{"formula": "cubic PtInSn", "sg": "#216", "case": "+2.4% uniaxial deformation along [001]", "xc": "r2SCAN", "average DOS within approximately ±0.2 eV of the Fermi level [states/eV per atom]": 0.305, "Fermi-surface average of vF [10⁵ m/s]": 10.83}
{"formula": "hexagonal ZrMoN2", "sg": "#187", "xc": "MS2", "average DOS within approximately ±0.2 eV of the Fermi level [states/eV per atom]": 0.375, "Fermi-surface average of vF [10⁵ m/s]": 4.730}